Computed values

Formula	Symmetry	Method	Valence band edge splitting ΔE_v between spin channels [eV]	CBM offset between the two spin channels [eV]
CaFeV(P₂O₇)₂	P1, triclinic	r2SCAN+U	1.34	1.44
SrPuN₂	P6₃/mmc, hexagonal	r2SCAN	1.03	0.49
La2ZnRhO6	P21/c	r2SCAN	0.15	1.87
KLiPuBr5	C2/c	r2SCAN+U	0.99	1.70